Calculated properties

## La3LuIn4 in P4/mmm
r2SCAN meta-GGA results
formation enthalpy: -0.62 eV atom⁻¹

## SrAl2As2 in R-3m
DFT-LDA results
formation enthalpy: -0.75 eV atom⁻¹